Q: What does r2SCAN give for Pd at the Σ13 (510)[001] symmetric tilt grain boundary in bcc Mo (one solute atom per 0.76 nm²) (remark: this method missed its lab check)?
A: The segregation energy from a substitutional site in bulk Mo (negative if bound) (most stable site) is -0.97 eV.